We ran r²SCAN molecular dynamics on the recoil ejection of Hf from the surface of monoclinic HfO₂(1̄11) hydroxylated with 2.3 nm⁻² terminal OH and 2.3 nm⁻² bridging OH (kick along the outward normal to the Hf atom, which has 6 Hf-O bonds to the surface and lies 2.28 Å below the highest atom, 1.31 nm² cell at 0 K, one trajectory after a recoil of 22.24 eV, the departing fragment being the kicked atoms with any ligands that hung on them, less any that have broken away) (remark: may be off, as the trajectory didn't conserve energy well) and found that its perpendicular kinetic energy of the ejecting fragment, t = 11.8 fs is 19.94 eV, its perpendicular kinetic energy of the ejecting fragment, t = 22.3 fs is 16.39 eV, its perpendicular kinetic energy of the ejecting fragment, t = 34.3 fs is 12.65 eV, its perpendicular kinetic energy of the ejecting fragment, t = 49.3 fs is 9.21 eV, its perpendicular kinetic energy of the ejecting fragment, t = 65.8 fs is 7.75 eV and its perpendicular kinetic energy of the ejecting fragment, t = 85.3 fs is 4.81 eV.